Calculated properties

Compound, Space group, Functional, Remark, Result
MgLa2O4, Imma, r²SCAN+D3(BJ)-ATM, -, conduction-band effective mass 0.52 mₑ
KAgCaSeS, "P-1, triclinic", PET-MAD-S 1.6 (machine-learned potential), without LO-TO splitting, highest-frequency Γ mode without LO–TO splitting 331 cm^-1
BaLa2Cd, "P4mm, tetragonal", optPBE-vdW, -, formation enthalpy -0.1 eV per atom
LaYIrPd, "F-43m, cubic", DFT-r2SCAN, -, λep 0.440; 300 K electron mean free path 6.553 nm